crystal & space group & theory & remark & E$_{mix}$ (ref. Ga$_{6}$P$_{2}$As$_{3}$Sb and Ga$_{6}$N$_{2}$As$_{3}$Sb, both Pmm2) [meV/atom] \\
\hline
Ga6PNAs3Sb & Pm & HSE12s & doubtful: it includes the strain energy of another functional's geometry & 16.38 \\